crystal; system; theory; remark; result
wurtzite-type AlN(0001) capacitor with Si-terminated CoSi₂(001) electrodes at zero bias; abrupt single-domain model, 8 cation planes across the film, CoSi₂ (Fm-3m fluorite) lattice-matched to the film by strain; LDA on r2SCAN+rVV10 geometries; "the same calculation in r2SCAN+rVV10 missed its lab check; an electrode reconstructed; includes any change in the interface's bonding"; ferroelectric modulation of the electron barrier height (polarisation away from minus towards the electrode) -1.05 eV
wurtzite-type GaN(0001) capacitor with C-terminated TaC(111) electrodes at zero bias; monodomain film 8 cation layers thick, rock-salt-type TaC strained into registry with it; r2SCAN+rVV10; "this method missed its lab check; an interface reacted; includes any change in the interface's bonding"; "ferroelectric modulation of the electron barrier height (polarisation away from minus towards the electrode) -0.90 eV; Φn(P away from electrode) − Φn(P toward electrode), scaled to a thick film -0.87 eV; effective screening length of the metal–ferroelectric interface -0.029 Å"
a shorted capacitor of polar (Pca21) Hf0.5Zr0.5O2 (001) between W(110) electrodes; 8 cation planes thick, ordered alloy, at +1% biaxial strain, bcc W strained to fit the film, abrupt single-domain model, polarization counted from cubic fluorite; TASK on r2SCAN+rVV10 geometries; "the same calculation in r2SCAN+rVV10 missed its lab check; includes any change in the interface's bonding"; ferroelectric modulation of the electron barrier height (polarisation away from minus towards the electrode) -0.35 eV
polar Pca2_1 Hf₀.₅Zr₀.₅O₂(001) slab between the (110) faces of two iridium electrodes shorted together; 8-cation-plane slab with ordered cations, fcc Ir epitaxially strained to the slab, atomically abrupt contacts, no domain walls, zero of polarization at cubic fluorite; LDA on r2SCAN+rVV10 geometries; "the same calculation in r2SCAN+rVV10 missed its lab check; includes any change in the interface's bonding"; ferroelectric modulation of the electron barrier height (polarisation away from minus towards the electrode) -0.09 eV
wurtzite-type Al₀.₇₅Sc₀.₂₅N(0001) capacitor with N-terminated TaN(111) electrodes at zero bias; idealized single-domain stack with sharp interfaces, film of 8 cation planes with minority cations ordered in zigzag chains, its in-plane lattice imposed on TaN (NaCl prototype); PBEsol on r2SCAN+rVV10 geometries; "the same calculation in r2SCAN+rVV10 missed its lab check; an electrode reconstructed; includes any change in the interface's bonding"; ferroelectric modulation of the electron barrier height (polarisation away from minus towards the electrode) -0.38 eV
wurtzite-type AlN(0001) layer contacted on both sides by grounded MoSi₂(110) electrodes; 8 cation planes thick, tetragonal MoSi2 strained to fit the film, abrupt single-domain model; LDA on r2SCAN+rVV10 geometries; "the same calculation in r2SCAN+rVV10 missed its lab check; an electrode reconstructed; includes any change in the interface's bonding"; ferroelectric modulation of the electron barrier height (polarisation away from minus towards the electrode) 0.06 eV
a shorted capacitor of wurtzite AlN (0001) between Ni-ended NiAl(001) electrodes; 8 cation planes thick, CsCl-type NiAl strained to fit the film, abrupt single-domain model; RPBE on r2SCAN+rVV10 geometries; "the same calculation in r2SCAN+rVV10 missed its lab check; the electrode is strained by up to 6.0%; includes any change in the interface's bonding"; ferroelectric modulation of the electron barrier height (polarisation away from minus towards the electrode) 0.56 eV
wurtzite-phase Al₀.₆₇Sc₀.₃₃N(0001) layer between two aluminum (111) contacts held at the same potential; 8 cation planes thick, ordered alloy with zigzag chains of the rarer cation, fcc Al strained to fit the film, abrupt single-domain model, with 1/3 N removed and 1/3 O added for each outermost cation at its top interface, at the bottom electrode; PBEsol on r2SCAN+rVV10 geometries; "the same calculation in r2SCAN+rVV10 missed its lab check; an electrode reconstructed; a band edge may be pinned at the Fermi level; includes any change in the interface's bonding"; ferroelectric modulation of the electron barrier height (polarisation away from minus towards the electrode) -0.16 eV
wurtzite-type GaN(0001) capacitor with Nb-terminated NbN(111) electrodes at zero bias; monodomain film 8 cation layers thick, rock-salt-type NbN strained into registry with it; PBEsol with a finer k-mesh on r2SCAN+rVV10 geometries; "the same calculation in r2SCAN+rVV10 missed its lab check; an interface reacted; a band edge is near the Fermi level in r2SCAN+rVV10, so carriers may spill into the film; includes any change in the interface's bonding"; ferroelectric modulation of the electron barrier height (polarisation away from minus towards the electrode) 0.51 eV
polar Pca2_1 Hf₀.₅Zr₀.₅O₂(111) slab between the (0001) faces of two ruthenium electrodes shorted together; 6 cation planes thick, ordered alloy, hcp Ru strained to fit the film, abrupt single-domain model, polarization counted from cubic fluorite, with 1/2 O added and 1/2 H added for each outermost cation at its top interface, at the top electrode; PBEsol on r2SCAN+rVV10 geometries; "the same calculation in r2SCAN+rVV10 missed its lab check; includes any change in the interface's bonding"; ferroelectric modulation of the electron barrier height (polarisation away from minus towards the electrode) -0.27 eV
tetragonal (P4mm) PbTiO₃(001) sandwiched between short-circuited Pt(001) electrodes; 17 cation planes thick, ending in PbO, fcc Pt strained to fit the film, single domain, with Ba in place of all the outermost cations at its top interface, at the top electrode; LDA on r2SCAN+rVV10 geometries; "the same calculation in r2SCAN+rVV10 missed its lab check; carriers spilled into the film in r2SCAN+rVV10, so barriers and fields reflect a pinned band edge, not the interface; an interface reacted; includes any change in the interface's bonding"; ferroelectric modulation of the electron barrier height (polarisation away from minus towards the electrode) 1.41 eV
polar Pca2_1 HfO₂(001) slab between the (111) faces of two platinum electrodes shorted together; 8 cation layers, mismatch taken up by straining the fcc Pt, abrupt interfaces, no domain walls, P = 0 taken at cubic fluorite; r2SCAN+rVV10; "this method missed its lab check; the electrode is strained by up to 6.2%; an electrode reconstructed; includes any change in the interface's bonding"; "ferroelectric modulation of the electron barrier height (polarisation away from minus towards the electrode) -0.25 eV; Φn(P away from electrode) − Φn(P toward electrode), scaled to a thick film -0.23 eV; effective screening length of the metal–ferroelectric interface -0.018 Å"
a shorted capacitor of wurtzite Al0.67Sc0.33N (0001) between Pt(111) electrodes; 8 cation planes thick, ordered alloy with zigzag chains of the rarer cation, fcc Pt strained to fit the film, abrupt single-domain model, with Si in place of all the outermost cations at its top interface, at the bottom electrode; r2SCAN+rVV10; "this method missed its lab check; an electrode reconstructed; includes any change in the interface's bonding"; "ferroelectric modulation of the electron barrier height (polarisation away from minus towards the electrode) -0.41 eV; Φn(P away from electrode) − Φn(P toward electrode), scaled to a thick film -0.39 eV; effective screening length of the metal–ferroelectric interface -0.016 Å"
wurtzite-phase Al₀.₇₅Sc₀.₂₅N(0001) layer between two tungsten (110) contacts held at the same potential; thickness 8 cation layers, zigzag-chain ordering of the minority cation, bcc-W strained to the film's in-plane lattice, single domain, abrupt interfaces; PBEsol with a finer k-mesh on r2SCAN+rVV10 geometries; "the same calculation in r2SCAN+rVV10 missed its lab check; the electrode is strained by up to 6.7%; includes any change in the interface's bonding"; ferroelectric modulation of the electron barrier height (polarisation away from minus towards the electrode) -0.79 eV
wurtzite-type GaN(0001) capacitor with C-terminated TiC(111) electrodes at zero bias; monodomain film 8 cation layers thick, rock-salt-type TiC strained into registry with it; LDA on r2SCAN+rVV10 geometries; "the same calculation in r2SCAN+rVV10 missed its lab check; an interface reacted; a band edge is near the Fermi level in r2SCAN+rVV10, so carriers may spill into the film; includes any change in the interface's bonding"; ferroelectric modulation of the electron barrier height (polarisation away from minus towards the electrode) -1.49 eV
WZ Al₀.₆₇Sc₀.₃₃N(0001) between (0001)-oriented ruthenium plates with no voltage across them; abrupt-interface single-domain model, film of 6 cation layers, zigzag-chain ordering of the minority cation, hcp Ru coherently strained to the film; TASK on r2SCAN+rVV10 geometries; "the same calculation in r2SCAN+rVV10 missed its lab check; the film is so thin that its interfaces distort its middle; includes any change in the interface's bonding"; ferroelectric modulation of the electron barrier height (polarisation away from minus towards the electrode) -0.52 eV
wurtzite-type ZnO(0001) capacitor with N-terminated NbN(111) electrodes at zero bias; single-domain slab with 8 cation planes, NbN in the NaCl structure strained to fit it, atomically abrupt interfaces; PBEsol on r2SCAN+rVV10 geometries; "the same calculation in r2SCAN+rVV10 missed its lab check; an electrode reconstructed; sensitive to the k-mesh; carriers spilled into the film in r2SCAN+rVV10, so barriers and fields reflect a pinned band edge, not the interface; includes any change in the interface's bonding"; ferroelectric modulation of the electron barrier height (polarisation away from minus towards the electrode) -0.51 eV
polar Pca2_1 Hf₀.₅Zr₀.₅O₂(001) slab between the (111) faces of two gold electrodes shorted together; 8-cation-plane slab with ordered cations, fcc Au epitaxially strained to the slab, atomically abrupt contacts, no domain walls, zero of polarization at cubic fluorite; TASK on r2SCAN+rVV10 geometries; "the same calculation in r2SCAN+rVV10 missed its lab check; an electrode reconstructed; includes any change in the interface's bonding"; ferroelectric modulation of the electron barrier height (polarisation away from minus towards the electrode) 0.04 eV
tetragonal (P4mm) BaTiO₃(001) sandwiched between short-circuited Pt(001) electrodes; 13 cation planes thick, ending in TiO2, fcc Pt strained to fit the film, abrupt single-domain model; LDA on r2SCAN+rVV10 geometries; "the same calculation in r2SCAN+rVV10 missed its lab check; carriers spilled into the film in r2SCAN+rVV10, so barriers and fields reflect a pinned band edge, not the interface; includes any change in the interface's bonding"; ferroelectric modulation of the electron barrier height (polarisation away from minus towards the electrode) 0.45 eV
a shorted capacitor of tetragonal (P4mm) PbZr0.5Ti0.5O3 (001) between RuO2-ended SrRuO3(001) electrodes; 17 cation planes thick, ending in PbO, ordered alloy, cubic perovskite SrRuO3 strained to fit the film, abrupt single-domain model; LDA on r2SCAN+rVV10 geometries; "the same calculation in r2SCAN+rVV10 missed its lab check; sensitive to spin; includes any change in the interface's bonding"; ferroelectric modulation of the electron barrier height (polarisation away from minus towards the electrode) 1.06 eV
polar Pca2_1 Hf₀.₅Zr₀.₅O₂(001) slab between the (110) faces of two molybdenum electrodes shorted together; 8 cation planes thick, ordered alloy, bcc Mo strained to fit the film, abrupt single-domain model, polarization counted from cubic fluorite, with 1/2 N added for each outermost cation at its top interface, at the bottom electrode; TASK on r2SCAN+rVV10 geometries; "the same calculation in r2SCAN+rVV10 missed its lab check; includes any change in the interface's bonding"; ferroelectric modulation of the electron barrier height (polarisation away from minus towards the electrode) 0.14 eV
wurtzite-phase AlN(0001) layer between two aluminum (111) contacts held at the same potential; 10 cation layers thick, fcc Al strained to match the film, abrupt interfaces, single domain; PBEsol with a finer k-mesh on r2SCAN+rVV10 geometries; "the same calculation in r2SCAN+rVV10 missed its lab check; an electrode reconstructed; includes any change in the interface's bonding"; ferroelectric modulation of the electron barrier height (polarisation away from minus towards the electrode) -0.08 eV
slab of Pca2_1 Hf₀.₅Zr₀.₅O₂(001) in contact on both sides with the Si face of short-circuited CoSi₂(001) electrodes; cation-ordered alloy, 10 cation planes thick, fluorite-structured CoSi₂ coherently strained to the film, sharp interfaces, no domain walls, polarization with respect to cubic fluorite; RPBE on r2SCAN+rVV10 geometries; "the same calculation in r2SCAN+rVV10 missed its lab check; the electrode is strained by up to 5.1%; includes any change in the interface's bonding"; ferroelectric modulation of the electron barrier height (polarisation away from minus towards the electrode) 0.04 eV
a shorted capacitor of polar (Pca21) Hf0.5Zr0.5O2 (111) between N-ended VN(111) electrodes; 6 cation planes thick, ordered alloy, rock-salt VN strained to fit the film, abrupt single-domain model, polarization counted from cubic fluorite; RPBE on r2SCAN+rVV10 geometries; "the same calculation in r2SCAN+rVV10 missed its lab check; the electrode is strained by up to 6.9%; an electrode reconstructed; includes any change in the interface's bonding"; ferroelectric modulation of the electron barrier height (polarisation away from minus towards the electrode) 0.12 eV
wurtzite-type AlN(0001) capacitor with Nb-terminated NbN(111) electrodes at zero bias; single-domain slab with 8 cation planes, NbN in the NaCl structure strained to fit it, atomically abrupt interfaces; RPBE on r2SCAN+rVV10 geometries; "the same calculation in r2SCAN+rVV10 missed its lab check; an electrode reconstructed; includes any change in the interface's bonding"; ferroelectric modulation of the electron barrier height (polarisation away from minus towards the electrode) 0.47 eV
wurtzite-phase AlN(0001) layer between two vanadium (110) contacts held at the same potential; 8 cation layers thick, bcc V strained to match the film, abrupt interfaces, single domain; LDA on r2SCAN+rVV10 geometries; "the same calculation in r2SCAN+rVV10 missed its lab check; includes any change in the interface's bonding"; ferroelectric modulation of the electron barrier height (polarisation away from minus towards the electrode) -0.94 eV
polar Pca2_1 HfO₂(001) slab between the (0001) faces of two titanium electrodes shorted together; film thickness: 8 cation planes, electrodes: hcp Ti strained to the film, interfaces: abrupt, single domain, P reference: cubic fluorite; r2SCAN+rVV10; "this method missed its lab check; includes any change in the interface's bonding"; "ferroelectric modulation of the electron barrier height (polarisation away from minus towards the electrode) 0.35 eV; Φn(P away from electrode) − Φn(P toward electrode), scaled to a thick film 0.37 eV; effective screening length of the metal–ferroelectric interface 0.030 Å"
a shorted capacitor of tetragonal (P4mm) BaTiO3 (001) between Ir-ended IrAl(001) electrodes; 17 cation planes thick, ending in TiO2, CsCl-type IrAl strained to fit the film, abrupt single-domain model; LDA on r2SCAN+rVV10 geometries; "the same calculation in r2SCAN+rVV10 missed its lab check; the electrode is strained by up to 6.2%; carriers spilled into the film in r2SCAN+rVV10, so barriers and fields reflect a pinned band edge, not the interface; includes any change in the interface's bonding"; ferroelectric modulation of the electron barrier height (polarisation away from minus towards the electrode) 0.42 eV
short-circuited SrVO₃(001)/Hf₀.₅Zr₀.₅O₂(001)/SrVO₃(001) capacitor with a polar Pca2_1 film and SrO-terminated electrodes; 8 cation planes thick, ordered alloy, cubic perovskite SrVO3 strained to fit the film, abrupt single-domain model, polarization counted from cubic fluorite; PBEsol on r2SCAN+rVV10 geometries; "the same calculation in r2SCAN+rVV10 missed its lab check; the electrode is strained by up to 6.8%; sensitive to spin; includes any change in the interface's bonding"; ferroelectric modulation of the electron barrier height (polarisation away from minus towards the electrode) -0.35 eV
a shorted capacitor of polar (Pca21) HfO2 (001) between N-ended TaN(111) electrodes; 8 cation planes thick, rock-salt TaN strained to fit the film, abrupt single-domain model, polarization counted from cubic fluorite; TASK on r2SCAN+rVV10 geometries; "the same calculation in r2SCAN+rVV10 missed its lab check; an electrode reconstructed; includes any change in the interface's bonding"; ferroelectric modulation of the electron barrier height (polarisation away from minus towards the electrode) -1.70 eV
polar Pca2_1 Hf₀.₅Zr₀.₅O₂(001) slab between the (110) faces of two niobium electrodes shorted together; single-domain cation-ordered film of 8 cation layers, sharp interfaces, bcc Nb electrodes strained to the film lattice, P relative to cubic fluorite; LDA on r2SCAN+rVV10 geometries; "the same calculation in r2SCAN+rVV10 missed its lab check; includes any change in the interface's bonding"; ferroelectric modulation of the electron barrier height (polarisation away from minus towards the electrode) 0.18 eV
a shorted capacitor of wurtzite Ga0.67Sc0.33N (0001) between Al(111) electrodes; 8 cation planes thick, ordered alloy with zigzag chains of the rarer cation, fcc Al strained to fit the film, single domain; PBEsol on r2SCAN+rVV10 geometries; "the same calculation in r2SCAN+rVV10 missed its lab check; an electrode reconstructed; an interface reacted; includes any change in the interface's bonding"; ferroelectric modulation of the electron barrier height (polarisation away from minus towards the electrode) -0.22 eV